First-principles data

When the Na₂O(111)–CuPd(110) interface is calculated with r2SCAN+rVV10, the interlayer distance at the interface is 2.69 angstrom.
When the YF₃(111)–Cd(0001) interface is calculated with r2SCAN+rVV10, the interlayer distance at the interface is 2.37 angstrom.
We ran r2SCAN+rVV10 on the LaAlO₃(112̄0)–Cu₃Au(111) interface and found that its interlayer distance at the interface is 1.99 angstrom.
We ran r2SCAN+rVV10 on the rock salt-type TaN(110)–Co(0001) interface and found that its interlayer distance at the interface is 2.06 angstrom.